Simulation summary

amorphous-phase Ga$_2$O$_3$, Ga atom (bonded to 4 O; 3.43 Å from the defect) (the higher in shift of 2 such) at an O vacancy with one H 2.4 Å away (charge -1; as H on metal; the missing O was bonded to 4 Ga; the metals nearest to the vacant site are Ga at 1.2 Å, Ga at 1.5 Å, Ga at 3.2 Å, Ga at 3.4 Å and Ga at 3.4 Å)
functional: r2SCAN
remark: not checked against measurements; a learned potential made the glass; metals trap two of the electrons; without the cell's charged background, about 0.2 eV higher per unit of positive charge; with the core hole its sign may differ
ΔE$_B$(Ga 1s, initial state) with respect to the pristine-film Ga average: 0.35 eV
Ga 1s BE shift (initial state only, same atom, defective minus pristine): 0.09 eV

amorphous Ga-Zn oxide (Ga:Zn = 2:1), Ga atom (bonded to 4 O and 1 H; to 4 O without the defect; 1.51 Å from the defect) at an O vacancy holding one H (charge -1; as H on metal; the missing O was bonded to 3 Ga; nearest metals Ga at 1.5 Å, Ga at 2.0 Å, Zn at 2.7 Å, Ga at 2.8 Å and Zn at 3.4 Å)
functional: r2SCAN
remark: not checked against measurements; a learned potential made the glass; metals trap two of the electrons; without the cell's charged background, about 0.2 eV higher per unit of positive charge; with the core hole its sign may differ
ΔE$_B$(Ga 1s, initial state) with respect to the pristine-film Ga average: -0.01 eV
Ga 1s BE shift (initial state only, same atom, defective minus pristine): 0.12 eV

non-crystalline In–Ga–Zn oxide with [In]:[Ga]:[Zn] = 2:3:1, Ga atom (bonded to 5 O; 3.68 Å from the defect) at an O vacancy holding one H (charge -1; as H on metal; the missing O was bonded to 2 In, 1 Ga and 1 Zn; nearest metals In at 2.1 Å, Zn at 2.1 Å, Ga at 2.3 Å, In at 2.9 Å and Ga at 3.4 Å)
functional: r2SCAN
remark: not checked against measurements; a learned potential made the glass; it may ionize in a larger cell; metals trap two of the electrons, and in HSE06 such forms are almost never as stable as charge +1; without the cell's charged background, about 0.2 eV higher per unit of positive charge; with the core hole its sign may differ
ΔE$_B$(Ga 1s, initial state) with respect to the pristine-film Ga average: -0.64 eV
Ga 1s BE shift (initial state only, same atom, defective minus pristine): -0.02 eV

amorphous In-Ga oxide (In:Ga = 1:5), Ga atom (neighbours O at 1.85, 1.86, 1.90 and 2.21 Å; H at 1.67 Å; nearest metal Ga at 2.94 Å; 1.67 Å from the defect) at an O vacancy holding two H (charge 0; as two H on metals; the missing O was bonded to 3 Ga; nearest metals Ga at 1.9 Å, Ga at 1.9 Å, Ga at 2.1 Å, Ga at 3.1 Å and Ga at 3.6 Å)
functional: r2SCAN
remark: not checked against measurements; a learned potential made the glass; with the core hole its sign may differ
ΔE$_B$(Ga 1s, initial state) with respect to the pristine-film Ga average: 0.04 eV
Ga 1s BE shift (initial state only, same atom, defective minus pristine): 0.12 eV

amorphous Ga-Zn-O with Ga:Zn = 5:1, Ga atom (neighbours O at 1.87, 1.92 and 1.93 Å; H at 1.56 Å; nearest metal Ga at 3.04 Å; 1.56 Å from the defect) at an O vacancy with one H 2.9 Å away (charge -1; as H on metal; the missing O was bonded to 3 Ga; the metals nearest to the vacant site are Ga at 1.6 Å, Ga at 1.6 Å, Ga at 2.1 Å, Ga at 3.4 Å and Ga at 3.4 Å)
functional: r2SCAN
remark: not checked against measurements; a learned potential made the glass; metals trap two of the electrons; without the cell's charged background, about 0.2 eV higher per unit of positive charge; with the core hole its sign may differ
ΔE$_B$(Ga 1s, initial state) with respect to the pristine-film Ga average: -0.05 eV
Ga 1s BE shift (initial state only, same atom, defective minus pristine): -0.01 eV

non-crystalline In–Ga–Zn oxide with [In]:[Ga]:[Zn] = 1:4:1, Ga atom (bonded to 4 O; 3.71 Å from the defect) at an O vacancy holding two H (charge +2; as one H on metal and a hydroxyl; the missing O was bonded to 2 Ga and 1 Zn; nearest metals Ga at 1.9 Å, Ga at 2.2 Å, Zn at 2.6 Å, Ga at 3.0 Å and Ga at 3.6 Å)
functional: r2SCAN
remark: not checked against measurements; a learned potential made the glass; without the cell's charged background, about 0.2 eV higher per unit of positive charge; with the core hole its sign may differ
ΔE$_B$(Ga 1s, initial state) with respect to the pristine-film Ga average: 0.33 eV
Ga 1s BE shift (initial state only, same atom, defective minus pristine): 0.07 eV

amorphous In-Ga-O with In:Ga = 1:1, Ga atom (bonded to 4 O; 3.84 Å from the defect) at an O vacancy holding one H (charge +1; as H on metal; the missing O was bonded to 2 In and 1 Ga; nearest metals Ga at 1.7 Å, In at 2.2 Å, In at 2.3 Å, In at 3.6 Å and In at 3.7 Å)
functional: r2SCAN
remark: not checked against measurements; a learned potential made the glass; without the cell's charged background, about 0.2 eV higher per unit of positive charge; with the core hole its sign may differ
ΔE$_B$(Ga 1s, initial state) with respect to the pristine-film Ga average: 0.12 eV
Ga 1s BE shift (initial state only, same atom, defective minus pristine): -0.05 eV

amorphous In-Ga oxide (In:Ga = 1:2), Ga atom (bonded to 4 O; to 5 O without the defect; 2.45 Å from the defect) at an O vacancy (charge 0; the missing O was bonded to 3 Ga; nearest metals Ga at 1.5 Å, Ga at 1.5 Å, Ga at 2.4 Å, Ga at 3.0 Å and Ga at 3.0 Å)
functional: r2SCAN
remark: not checked against measurements; a learned potential made the glass; with the core hole its sign may differ
ΔE$_B$(Ga 1s, initial state) with respect to the pristine-film Ga average: -0.15 eV
Ga 1s BE shift (initial state only, same atom, defective minus pristine): 0.18 eV

amorphous In-Ga-Zn oxide (In:Ga:Zn = 3:2:1), Ga atom (bonded to 5 O; 3.98 Å from the defect) at interstitial H (charge -1; as H on metal; nearest metals In at 1.8 Å, In at 1.9 Å, Ga at 2.9 Å, Ga at 3.0 Å and Ga at 3.1 Å)
functional: r2SCAN
remark: not checked against measurements; a learned potential made the glass; usually not the lowest form at this charge; includes a lasting rearrangement of the glass; without the cell's charged background, about 0.2 eV higher per unit of positive charge; with the core hole its sign may differ
ΔE$_B$(Ga 1s, initial state) with respect to the pristine-film Ga average: -0.03 eV
Ga 1s BE shift (initial state only, same atom, defective minus pristine): -0.08 eV

amorphous In-Ga-O with In:Ga = 3:1, Ga atom (bonded to 5 O; 2.40 Å from the defect) at an O vacancy holding two H (charge +2; as one H on metal and a hydroxyl; the missing O was bonded to 3 In and 1 Ga; nearest metals Ga at 2.0 Å, In at 2.1 Å, In at 2.2 Å, In at 2.4 Å and In at 3.6 Å)
functional: r2SCAN
remark: not checked against measurements; a learned potential made the glass; without the cell's charged background, about 0.2 eV higher per unit of positive charge; with the core hole its sign may differ
ΔE$_B$(Ga 1s, initial state) with respect to the pristine-film Ga average: -0.01 eV
Ga 1s BE shift (initial state only, same atom, defective minus pristine): 0.08 eV

non-crystalline In–Ga–Zn oxide with [In]:[Ga]:[Zn] = 4:1:1, Ga atom (bonded to 4 O; 2.61 Å from the defect) at an O vacancy (charge +2; the missing O was bonded to 2 In and 1 Ga; nearest metals In at 2.3 Å, Ga at 2.6 Å, In at 2.8 Å, Zn at 3.0 Å and In at 3.8 Å)
functional: r2SCAN
remark: not checked against measurements; a learned potential made the glass; without the cell's charged background, about 0.2 eV higher per unit of positive charge; with the core hole its sign may differ
ΔE$_B$(Ga 1s, initial state) with respect to the pristine-film Ga average: 0.27 eV
Ga 1s BE shift (initial state only, same atom, defective minus pristine): 0.54 eV

amorphous Ga-Zn-O with Ga:Zn = 1:1, Ga atom (bonded to 5 O; to 4 O without the defect; 3.92 Å from the defect) at interstitial H (charge -1; as a hydroxyl; nearest metals Ga at 2.5 Å, Zn at 2.6 Å, Zn at 2.7 Å, Ga at 2.7 Å and Ga at 3.6 Å)
functional: r2SCAN
remark: not checked against measurements; a learned potential made the glass; metals trap two of the electrons; includes a lasting rearrangement of the glass; without the cell's charged background, about 0.2 eV higher per unit of positive charge; with the core hole its sign may differ
ΔE$_B$(Ga 1s, initial state) with respect to the pristine-film Ga average: -0.56 eV
Ga 1s BE shift (initial state only, same atom, defective minus pristine): -0.28 eV